At the GGA-PBEsol level, the point defect Ge_Sn in hexagonal SnPt (12.5% Ge) shows a D(E) averaged from about 0.4 eV below to about 0.4 eV above EF of 0.383 states/eV per atom.
At the GGA-PBEsol level, the neutral point defect Vac_Fe in tetragonal FeLaSi3 (I4mm, no. 107) (25-atom cell) shows a D(E) averaged from about 0.4 eV below to about 0.4 eV above EF of 0.433 states/eV per atom.
According to r2SCAN+rVV10, Ti2Si3 (P63/mmc) has a D(E) averaged from about 0.4 eV below to about 0.4 eV above EF of 0.483 states/eV per atom.
At the GGA-PBEsol level, the neutral point defect H_i in rhombohedral Pd3S8 (R-3, no. 148) (33-atom cell) shows a D(E) averaged from about 0.4 eV below to about 0.4 eV above EF of 0.487 states/eV per atom.
At the DFT-LDA level, the neutral point defect Vac_Sn in monoclinic SnLa4SbSe2 (P2/m, no. 10) (32-atom cell) shows a D(E) averaged from about 0.4 eV below to about 0.4 eV above EF of 0.457 states/eV per atom.
At the DFT-LDA level, monoclinic Sn2TiS2Te2Se2 (C2/m, no. 12) shows a D(E) averaged from about 0.4 eV below to about 0.4 eV above EF of 0.365 states/eV per atom.
At the HSE06 hybrid DFT level, the neutral point defect Vac_N (5-fold site) in cubic Hf6ScN8 (Fm-3m, no. 225) (60-atom cell) shows a D(E) averaged from about 0.4 eV below to about 0.4 eV above EF of 0.149 states/eV per atom.
According to DFT-LDA, the point defect Hf_Ta (site 3 of 3) in rhombohedral WTa3O6 (R3, no. 146) (1 in 12) has a D(E) averaged from about 0.4 eV below to about 0.4 eV above EF of 0.373 states/eV per atom.
At the r2SCAN meta-GGA level, the point defect Sc_Ca in rhombohedral TiCaSb2 (R3m, no. 160) (1 in 7) shows a D(E) averaged from about 0.4 eV below to about 0.4 eV above EF of 0.518 states/eV per atom.
At the r2SCAN meta-GGA level, Mn4Co5Ga (P4/mmm) shows a D(E) averaged from about 0.4 eV below to about 0.4 eV above EF of 0.743 states/eV per atom, a spin polarisation in the vicinity of the Fermi level of 48.71 % and a largest single-site spin moment (m_max) of 3.123 μ_B.
At the GGA-PBEsol level, the point defect Au_Ni in tetragonal Al2NiFe (P4/mmm, no. 123) (1 in 8) shows a D(E) averaged from about 0.4 eV below to about 0.4 eV above EF of 0.596 states/eV per atom.
At the DFT-LDA level, the point defect Zr_Np in fcc NpH2 (1 in 8) (remark: not the ground state) shows a D(E) averaged from about 0.4 eV below to about 0.4 eV above EF of 1.477 states/eV per atom, a spin polarisation in the vicinity of the Fermi level of 78.52 %, a total magnetic moment per cell of 26.33 μ_B and a largest single-site spin moment (m_max) of 2.819 μ_B.
According to r2SCAN+rVV10, the neutral point defect B_i in orthorhombic PtFe2 (Pnma, no. 62) (24-atom cell) has a D(E) averaged from about 0.4 eV below to about 0.4 eV above EF of 0.650 states/eV per atom, a spin polarisation in the vicinity of the Fermi level of -57.45 %, a total magnetic moment per cell of 49.02 μ_B and a largest single-site spin moment (m_max) of 3.143 μ_B.
At the rVV10 level, 1T-NbS2 shows a D(E) averaged from about 0.4 eV below to about 0.4 eV above EF of 0.554 states/eV per atom.
According to GGA-PBEsol, orthorhombic Sc2Si3 (Fdd2, no. 43) has a D(E) averaged from about 0.4 eV below to about 0.4 eV above EF of 0.384 states/eV per atom.
According to HSE03, the neutral point defect Vac_Pd (site 2 of 3) in orthorhombic Sn2CuPd5 (Pbam, no. 55) (32-atom cell) has a D(E) averaged from about 0.4 eV below to about 0.4 eV above EF of 0.306 states/eV per atom.
At the GGA-PBEsol level, the neutral point defect Vac_Bi in tetragonal Bi4Sc5Te (I4/m, no. 87) (30-atom cell) shows a D(E) averaged from about 0.4 eV below to about 0.4 eV above EF of 0.453 states/eV per atom.
At the r2SCAN meta-GGA level, the neutral point defect Si_Hf in orthorhombic CoHfSi (Pnma, no. 62) (24-atom cell) shows a D(E) averaged from about 0.4 eV below to about 0.4 eV above EF of 0.628 states/eV per atom.
According to HSE06 hybrid DFT, a neutral Ag vacancy in AuAgIn4 (P4/mmm) (24-atom cell) has a D(E) averaged from about 0.4 eV below to about 0.4 eV above EF of 0.324 states/eV per atom.
According to WC, the point defect Cu_Ti in cubic Rh3Ti (Pm-3m, no. 221) (1 in 8) has a D(E) averaged from about 0.4 eV below to about 0.4 eV above EF of 0.963 states/eV per atom.
At the rev-vdW-DF2 level, tetragonal Ga2Y8InMg5 (I4mm, no. 107) (far pair) shows a D(E) averaged from about 0.4 eV below to about 0.4 eV above EF of 0.842 states/eV per atom.
According to r2SCAN meta-GGA, trigonal MoZr3Hf2N6 (P31m, no. 157) has a D(E) averaged from about 0.4 eV below to about 0.4 eV above EF of 0.353 states/eV per atom.
According to HSE06 hybrid DFT, the neutral point defect Vac_Ba in rhombohedral Pd6Ba2SiAs (R-3m, no. 166) (30-atom cell) has a D(E) averaged from about 0.4 eV below to about 0.4 eV above EF of 0.246 states/eV per atom.
At the N12 level, the point defect Cd_Al (next to 3 Ga, 2 Ge and 5 W) in monoclinic Al3GaW3Ge2 (C2, no. 5) (1 in 9) shows a D(E) averaged from about 0.4 eV below to about 0.4 eV above EF of 0.326 states/eV per atom.
According to GGA-PBEsol, triclinic Ir4Ca4SO13 (P1, no. 1) (close pair) has a D(E) averaged from about 0.4 eV below to about 0.4 eV above EF of 0.644 states/eV per atom and an E_int of the pair (< 0 for attraction) of -0.345 eV.
According to vdW-DF-cx, orthorhombic ZnMg4Sr (Pmma, no. 51) has a D(E) averaged from about 0.4 eV below to about 0.4 eV above EF of 0.502 states/eV per atom.
According to HSE06 hybrid DFT, trigonal PdCo6 (P-3m1, no. 164) has a D(E) averaged from about 0.4 eV below to about 0.4 eV above EF of 0.213 states/eV per atom, a spin polarisation in the vicinity of the Fermi level of 2.89 % and a largest single-site spin moment (m_max) of 2.321 μ_B.
At the WC level, tetragonal Rh11CdTa4 (P4/mmm, no. 123) (middle pair) shows a D(E) averaged from about 0.4 eV below to about 0.4 eV above EF of 0.606 states/eV per atom.
According to MS-PBEl, the neutral point defect Sb_Pt in tetragonal PdPt4MgSb (P4/mmm, no. 123) (28-atom cell) has a D(E) averaged from about 0.4 eV below to about 0.4 eV above EF of 0.337 states/eV per atom.
According to vdW-DF2, Ca2TaIr4Ga3 (C222) has a D(E) averaged from about 0.4 eV below to about 0.4 eV above EF of 0.541 states/eV per atom.
According to HSE06 hybrid DFT, Zn substituting for Sn in Zr5SnGe2 (Fmmm) (1 in 4) has a D(E) averaged from about 0.4 eV below to about 0.4 eV above EF of 0.735 states/eV per atom.
At the HSEsol level, a neutral Ag interstitial in Ag3GaBi3S8 (R-3m) (30-atom cell) shows a D(E) averaged from about 0.4 eV below to about 0.4 eV above EF of 0.187 states/eV per atom.